Simulation summary

Calculations on gaseous AlH3(NH2Me) with PBE0-D3(BJ) yield a dipole moment of 5.40 D, a HOMO energy level of -7.39 eV, a computed E_LUMO − E_HOMO of 6.64 eV, a zero-point correction of 230.8 kJ mol⁻¹, an entropy at 298 K and standard pressure of 309 J/(mol K) and a harmonic frequency of the mode with the highest IR intensity of 1830 cm-1. With rev-vdW-DF2, we obtain for gaseous Co(C14H20Si2) (C14H20Si2 has SMILES C[Si](C)(c1ccc[cH-]1)[Si](C)(C)[c-]1cccc1) (from the crystal with space group P21, 2 formula units per primitive cell) a dipole moment of 0.26 D and an average Co–C bond length of 2.090 Å. With ωB97M-V without VV10//ωB97X-D3(BJ), we obtain for gaseous RhOBr2 (name: dibromooxorhodium) a dipole moment of 0.28 D. Calculations on gaseous Zn4(dmae)4(Et)4 (from the crystal with space group P21/c, 4 formula units per primitive cell, an ordered model of a disordered crystal) with rev-vdW-DF2 yield a dipole moment of 0.06 D, an average Zn–O bond length of 2.009 Å, an average Zn–C bond length of 1.980 Å and an average Zn–N bond length of 2.256 Å. Calculations on gaseous Co(C13H14) (C13H14 has SMILES c1c[cH-]c(CCCc2ccc[cH-]2)c1) (from the crystal with space group Pc, 2 formula units per primitive cell) with rev-vdW-DF2 yield a dipole moment of 0.76 D and an average Co–C bond length of 2.085 Å. Calculations on gaseous LaCl3(NMe3) with PBE0-D3(BJ) yield a dipole moment of 4.28 D, a HOMO energy level of -8.41 eV, a computed E_LUMO − E_HOMO of 7.33 eV, a zero-point correction of 329.0 kJ mol⁻¹, an entropy at 298 K and standard pressure of 478 J/(mol K) and a harmonic frequency of the mode with the highest IR intensity of 305 cm-1. Calculations on gaseous [In(NMe2)3]2 with PBE0-D3(BJ) yield a dipole moment of 0.81 D, a HOMO energy level of -5.42 eV, a computed E_LUMO − E_HOMO of 4.94 eV, a zero-point correction of 1286.6 kJ mol⁻¹, an entropy at 298 K and standard pressure of 837 J/(mol K) and a harmonic frequency of the mode with the highest IR intensity of 2927 cm-1. Calculations on gaseous InMe(OH)2 (name: dihydroxo(methyl)indium) with ωB97M-V without VV10//ωB97X-D3(BJ) yield a dipole moment of 0.66 D.